Calculated properties

[PBE] AlGaP2 (P-4m2) (remark: without LO-TO splitting): highest optical phonon frequency at Γ = 423 cm⁻¹
[HSE06@PBE] TlAu3S2 (C2/m), fixed KAu3S2 cell: calculated bandgap = 1.56 eV
[PBE0] GeBiInTe4, 2D slab: calculated smallest direct gap = 1.695 eV
[LDA] CsRbPb2I6 (P4/mmm): average electron effective mass = 0.15 m₀
[EAM (force field)] TiAl (P-6m2), +1% (0001) biaxial strain: lowest optical phonon frequency at Γ (imaginary shown as negative) = 181.8 cm⁻¹
[r2SCAN+SOC] InS (I4/mcm): lowest optical phonon frequency at Γ (imaginary shown as negative) = -52.59 cm⁻¹
[PBE] In3GaO6 (R3), -2% biaxial strain in the (0001) plane: direction-averaged in-plane stress σ_ip (positive for tension) = -6.749 GPa
[LDA] GaS, 2D slab, fixed GaSe cell: ionization potential = 6.05 eV
[SevenNet-l3i5 (machine-learned potential)] CSi2O6 (C222): ΔE_f = -2.08 eV atom⁻¹
[r2SCAN] Ge3Si3N8 (Cc), under an applied pressure of 10 GPa: cell volume per atom = 10.9 Å^3/atom
[PBE] ZnTlGaO4 (R3m), -2% uniaxial strain along [11-20]: lattice constant a = 3.433 Å, c-axis lattice parameter = 26.45 Å, calculated density = 7.555 g/cc, average distance from each atom to its closest neighbor = 2.022 Å, d_min(Zn–first shell) = 2.001 Å, maximum distance from Zn to its first-shell neighbors = 2.036 Å
[PBE] Sr2BiNbO6 (P4/mmm): cell volume per atom = 15.8 Å^3/atom